First-principles data

hexagonal Ca4Mg3H14 [P-62m, hexagonal] / r2SCAN+rVV10 / net magnetic moment μ: 0.0 μB/atom
Y2S [P4/nmm], (111) surface / r2SCAN / work function φ: 2.8 eV
tetragonal Ba2CdGa7 [P-4m2, tetragonal] / r2SCAN with the coupling to phonons / Sommerfeld coefficient γ (r2SCAN, SOC-corrected where applicable): 8.44 mJ/(mol K²)
tetragonal Na2MgGeTe4 [I-42m, tetragonal] / r2SCAN / cell volume per atom: 30 Å³/atom
braunite (Mn7SiO12) / Boltzmann equation in r2SCAN+U / relative contribution of phonon coherences to the lattice thermal conductivity at 300 K (BTE, r2SCAN+U): 32.88 % / mean phonon Γ/ω at 300 K (r2SCAN+U BTE): 2.41 %
tetragonal Zr5Al3 [I4/mcm, tetragonal] / r2SCAN / cell volume per atom: 21 Å³/atom
Tl2MgSnTe4 [I-42m], gap: HSE06, wavelength: 589, thickness: 500 / HSE06 (with r2SCAN's spin-orbit coupling added) / calculated electronic band gap Eg with SOC included: 0.82 eV / calculated band gap indirectness with SOC (E_dir − Eg): 0.02 eV
rhombohedral Sb2TeSe2 [R-3m, rhombohedral] / Boltzmann equation in r2SCAN+rVV10 / average phonon linewidth-to-frequency ratio at 300 K from the Boltzmann transport equation with r2SCAN: 25.10 %
YPdZn [Pnma] / r2SCAN / shear modulus G: 25 GPa / Young modulus: 70 GPa
orthorhombic CsTaB2O6 [Pmn21, orthorhombic], temperature: 300 / Boltzmann equation in PBEsol / average phonon linewidth-to-frequency ratio at 300 K from the Boltzmann transport equation with PBEsol: 9.20 %
cubic KClO4 [F-43m, cubic] / DD-r2SCANH / calculated energy gap: 10.4 eV; vs experimental value: KClO4 (Pnma): band gap = 6.0 eV (approximate value)
BiCuO2 [P21/m] / rev-vdW-DF2 / cell volume per atom: 16 Å³/atom
Li3TaO4 [P2/c], (001) surface / r2SCAN / surface energy per unit area: 1.0 J/m2
rhombohedral CdZnSeS [R3m, rhombohedral] / r2SCAN's bands fitted to HSE06's (with spin-orbit coupling) / input bandgap (HSE06+SOC): 1.58 eV
rhombohedral ordered MgTe0.5Se0.5 [R3m, rhombohedral] / r2SCAN / highest principal lattice thermal conductivity (LTC) at 300 K from an r2SCAN phonon BTE calculation: 14.13 W/mK / r2SCAN isotope effect P = (κ_pure − κ_nat)/κ_nat on the lattice thermal conductivity at 300 K: 6.2 %
monoclinic In2F3 [P21/c, monoclinic] / r2SCAN+rVV10 / formation energy from the elements: -2.2 eV/atom